{"compound": "SiGe (F-43m) with N on 1.56% of the Ge sites (3.7×10²⁰ cm⁻³)", "system": "ordered alloy, periodic array of neutral dopants, at the undoped r2SCAN lattice, site symmetry 3m", "method": "r²SCAN", "remark": "not checked against measurements", "⟨d_NN⟩ around N [Å]": 2.184, "length of the shortest bond to nitrogen [Å]": 1.849, "longest bond length around N [Å]": 3.191, "magnitude of the N off-centring from the lattice site [Å]": 0.62, "mag. moment/dopant [Bohr magnetons]": 1, "average nearest-neighbor distance of the replaced atom in the undoped crystal [Å]": 2.402}
{"compound": "nitrogen-doped germanium (Fd-3m) with a substitutional dopant concentration of 8.1×10²⁰ cm⁻³ (1.85 at.%)", "system": "periodic impurity array (q = 0), undoped r2SCAN latt. params., site sym. -43m", "method": "r²SCAN", "remark": "not checked against measurements", "⟨d_NN⟩ around N [Å]": 2.164, "magnitude of the N off-centring from the lattice site [Å]": 0.00, "average nearest-neighbor distance of the replaced atom in the undoped crystal [Å]": 2.458}
{"compound": "N-substituted 4H-SiC (P63mc, 6.25% of C atoms replaced, dopant density 3.0×10²¹ cm⁻³)", "system": "periodic array of neutral dopants, site beside 4 Si (quasi-cubic), at the undoped r2SCAN lattice, site symmetry 3m", "method": "r²SCAN", "remark": "not checked against measurements; another form is close in energy, and other methods may prefer it", "⟨d_NN⟩ around N [Å]": 1.921, "length of the shortest bond to nitrogen [Å]": 1.899, "longest bond length around N [Å]": 1.928, "magnitude of the N off-centring from the lattice site [Å]": 0.00, "average nearest-neighbor distance of the replaced atom in the undoped crystal [Å]": 1.887, "average relative lattice constant change expected on relaxing the supercell [%]": -0.176}
{"compound": "N-substituted 4H-SiC (P63mc, 2.08% of Si atoms replaced, dopant density 1.0×10²¹ cm⁻³)", "system": "periodic array of neutral dopants, site beside 4 C (hexagonal), at the undoped r2SCAN lattice, site symmetry 3m", "method": "r²SCAN", "remark": "not checked against measurements; another form is close in energy, and other methods may prefer it", "⟨d_NN⟩ around N [Å]": 1.803, "length of the shortest bond to nitrogen [Å]": 1.598, "longest bond length around N [Å]": 2.419, "magnitude of the N off-centring from the lattice site [Å]": 0.34, "mag. moment/dopant [Bohr magnetons]": 1, "average nearest-neighbor distance of the replaced atom in the undoped crystal [Å]": 1.888}
{"compound": "SiGe (F-43m) with N on 1.56% of the Si sites (3.7×10²⁰ cm⁻³)", "system": "ordered alloy, periodic array of neutral dopants, at the undoped r2SCAN lattice, site symmetry -43m", "method": "r²SCAN", "remark": "not checked against measurements", "⟨d_NN⟩ around N [Å]": 2.142, "magnitude of the N off-centring from the lattice site [Å]": 0.00, "average nearest-neighbor distance of the replaced atom in the undoped crystal [Å]": 2.402}